- Ge2BiSb3Te8 (P1), neutral tellurium vacancy defect (site 1 of 8), 28-atom cell: HSE06 calculated gap between filled and empty levels 0.000 eV
- ScPdSb (Imm2), neutral antimony vacancy defect, under +0.75% of biaxial strain in the (110) plane (on the ordered crystal's own axes), 24-atom cell: PBEsol calculated gap between filled and empty levels 0.000 eV
- W2S3Se (R3m), neutral W vacancy (next to 3 S and 3 Se), 24-atom cell: PBE+D3(BJ) (remark: doubtful: the moment doesn't fit the electron count, so bands are partly filled on this k-mesh) calculated gap between filled and empty levels 0.000 eV
- In3GaAlSb5 (Cm), silicon atom occupying an indium lattice site (site 1 of 3), 1 in 9: PBE calculated gap between filled and empty levels 0.000 eV